{"formula": "ZrGaAl2", "sg": "P4/mmm", "case": "neutral vacancy on the Al sublattice, supercell of 32 atoms", "xc": "TM", "near-Fermi-level density of states (DOS, window half-width ≈ 0.4 eV) [states/eV per atom]": 0.394}
{"formula": "NbTi3O8", "sg": "C2/m", "case": "neutral O self-interstitial, supercell of 36 atoms", "xc": "r2SCAN+rVV10", "near-Fermi-level density of states (DOS, window half-width ≈ 0.4 eV) [states/eV per atom]": 0.315}
{"formula": "ZrCrAlC", "sg": "P-6m2", "case": "(11-20) surface, 7.7 Å film", "xc": "r2SCAN", "theoretical Eg [eV]": 0.00}
{"formula": "RbSr2TaO5", "sg": "Immm", "case": "(010) surface plane, 9.4 Å slab", "xc": "r2SCAN", "ionization energy [eV]": 4.98}
{"formula": "AlCl3", "sg": "R-3", "xc": "HSE06+D3", "remark": "doubtful", "hole eff. mass (directional harmonic avg.) [mₑ]": 3.249}
{"formula": "Hf5Al", "sg": "P-62m", "xc": "PBEsol", "theoretical Eg [eV]": 0.00}
{"formula": "MgLaPd2Ga", "sg": "I-4m2", "case": "substitutional Ge impurity at the Ga site, site fraction 1/5", "xc": "PET-MAD-S 1.6 (machine-learned potential)", "substitution energy [eV]": 0.04}
{"formula": "RbO2F2", "sg": "C2/m", "case": "(010) surface plane, 8.8 Å slab", "xc": "PBEsol", "nearest-neighbor distance averaged over all atoms [Å]": 1.807, "extent of the slab's atomic coordinates along the surface normal [Å]": 5.875, "smallest interatomic separation [Å]": 1.166}